CdMgS₂ [#31], -2.4% strain applied along the [001] axis / r²SCANh / calculated smallest direct gap: 3.155 eV
Ba₅Te₃SSe [#8], shear strain of +1.8% between the [001] and [010] directions / HSE06 / calculated smallest direct gap: 2.715 eV / energy relative to the unstrained cell: 1.044 meV/atom / shear stress: 0.465 GPa
Pb₄SSe₂Te [#160] / HSE06 / calculated smallest direct gap: 0.925 eV
K2S [Pnma] / HSE06 / calculated smallest direct gap: 3.344 eV
MgHgBeS3 [Imm2], -4.5% biaxial strain in the (001) plane, other dimensions held / HSEsol+SOC / calculated smallest direct gap: 2.772 eV / energy relative to the unstrained cell: 42.48 meV/atom / mean in-plane stress, positive in tension: -8.299 GPa
InGa₂P₃ [#20] / HSE06 / calculated smallest direct gap: 2.123 eV
Cd₂Zn₂S₃Se [#6], in the Mg₂Zn₂S₃Se lattice / HSE06 / calculated smallest direct gap: 2.577 eV
HgZn₃SeTe₃ [#160] / GW (G0W0 from r²SCAN) / calculated smallest direct gap: 0.731 eV
pseudobrookite-type Al₂TiO₅, -1% strain applied along the [001] axis / vdW-DF-C09 / calculated smallest direct gap: 3.326 eV
Zr₂Pt₂GePb [#160] / B3PW91 / calculated smallest direct gap: 2.168 eV
Na4BaP2 [R-3m], on the lattice of Na4BaAs2 / HSE06 / calculated smallest direct gap: 1.362 eV
Na₂YBiTe₄ [#10], (100) biaxial strain, ε_∥ = +2%, ε_⊥ = 0 / r²SCAN / calculated smallest direct gap: 1.745 eV